{"compound": "TaNbP2", "space_group": "P-6", "method": "LAK", "remark": "doubtful: it includes the strain energy of another functional's geometry", "formation energy per atom [eV per atom]": -0.42}
{"compound": "SbAl3P3As", "space_group": "Pmm2", "method": "MACE-MPA-0 (machine-learned potential)", "formation energy per atom [eV per atom]": -0.32}